DFT results

* Si2CN4 (silicon carbodiimide nitride) (Aea2, orthorhombic), point defect Pb_C, with chemical potentials relative to the elements of 0 eV for Pb and 0 eV for C: r²SCAN with HSE06 band edges (remark: the host itself is unstable; the chemical potentials are unsure; not converged with the cell's size; not checked against measurements) formation energy with Fermi level at valence band top (charge +1) 4.12 eV, formation energy with Fermi level at valence band top (charge 0) 5.23 eV, formation energy with Fermi level at valence band top (charge -1) 7.87 eV, formation energy with Fermi level at valence band top (charge -2) 11.18 eV, formation energy with Fermi level in mid gap 4.99 eV
* wurtzite AlN (P63mc), B on Al's site, in the growth that favours it most, with chemical potentials relative to the elements of -1.72 eV for B and -2.23 eV for Al: r²SCAN with HSE06 band edges + a polaron self-interaction correction (remark: not checked against measurements) formation energy with Fermi level at valence band top (charge +1) 1.19 eV
* ordered Ga0.875Al0.125As (F-43m, cubic), point defect Si_Ga, an ordered alloy, on the 4a site with 4 As neighbours at a mean 2.46 Å, in the growth that favours it most, with chemical potentials relative to the elements of -0.16 eV for Si and -0.82 eV for Ga: r²SCAN with HSE06 band edges (remark: not checked against measurements) formation energy with Fermi level at valence band top (charge +1) -0.39 eV, formation energy with Fermi level at valence band top (charge -1) 3.28 eV, formation energy with Fermi level in mid gap 0.35 eV
* ordered In0.25Al0.75P (P-43m, cubic), point defect Hf_Al, an ordered alloy, in the growth that favours it most, with chemical potentials relative to the elements of -2.12 eV for Hf and -0.74 eV for Al: r²SCAN with HSE06 band edges (remark: not checked against measurements) formation energy with Fermi level at valence band top (charge +1) 0.67 eV, formation energy with Fermi level at valence band top (charge -1) 5.31 eV, formation energy with Fermi level in mid gap 1.87 eV
* luzonite Ga0.75Al0.25As (P-43m, cubic), point defect P_Al, an ordered alloy, in the growth that favours it most, with chemical potentials relative to the elements of -0.24 eV for P and -1.25 eV for Al: r²SCAN with HSE06 band edges (remark: the defect may not keep this charge in a larger cell; not checked against measurements) formation energy with Fermi level at valence band top (charge -2) 5.93 eV
* ordered Mg0.5Zn0.5Se (P-4m2, tetragonal), point defect I_Se, an ordered alloy, in the growth that favours it most, with chemical potentials relative to the elements of -1.19 eV for I and -1.66 eV for Se: r²SCAN+rVV10 with HSE06 band edges (remark: not converged with the cell's size; not checked against measurements) formation energy with Fermi level at valence band top (charge +1) -1.22 eV, formation energy with Fermi level at valence band top (charge -1) 4.97 eV, formation energy with Fermi level in mid gap 0.25 eV
* trigonal yttrium oxyfluoride, point defect Zr_Y, in the growth that favours it most, with chemical potentials relative to the elements of -0.39 eV for Zr and -1.76 eV for Y: r²SCAN with HSE06 band edges (remark: the defect may not keep this charge in a larger cell; not checked against measurements) formation energy with Fermi level at valence band top (charge -4) 26.83 eV
* CdI2-type hafnium disulfide, point defect Cu_Hf, with the pure elements as reservoirs: hybrid DFT (HSE06) (remark: a hybrid suits this metal reservoir poorly; not checked against measurements) formation energy with Fermi level at valence band top (charge +1) 7.20 eV, formation energy with Fermi level at valence band top (charge -1) 7.55 eV